Simulation summary

Crystal, Space group, Functional, Result
RhPtO₄, No. 10, r²SCAN, volume-normalised absorption cross-section of a small spherical particle in water over 400–700 nm 9.3 μm²/μm³; volume-normalised absorption cross-section of a small spherical particle in water over 700–1350 nm 7.1 μm²/μm³
In₈Mg₃Ba₃, No. 71, r²SCAN, "Drude plasma frequency 3.06 eV; v_F,rms 5.87 ×10⁵ m/s; ρλ 33.1 ×10⁻¹⁶ Ω m²; minimum plasma energy ħω_p 2.46 eV; highest plasma frequency ω_p in any direction 3.56 eV; product of resistivity and electron mean free path along the most favourable axis 27.5 ×10⁻¹⁶ Ω m²"
TiCuAgZn, F-43m, r²SCAN, Bader volume averaged over Ti sites 10.6 Å³; Bader volume averaged over Cu sites 15.4 Å³; Bader volume averaged over Ag sites 18.9 Å³; Bader volume averaged over Zn sites 13.7 Å³
Ba₃GeO₅, No. 130, r²SCAN, band-gap shift per unit pressure 21.1 meV/GPa; calculated dE_g/d ln V -1.28 eV; calculated change in the smallest direct energy gap per unit volumetric strain -1.28 eV; inverse volume compressibility 60.9 GPa